First-principles data

A neutral nitrogen vacancy (site 4 of 8) in AlGaIn₆N₈ (Cm, #8) (32-atom cell) was studied in vdW-DF2 (remark: doubtful), where its net spin moment of the cell equals 0.094 μB and its largest spin moment on one atom equals 0.011 μB.
N substituting for O in Ba3SnO (Imma) (1 in 6) was studied in HSE06, where its computed gap between filled and empty levels equals 0.000 eV.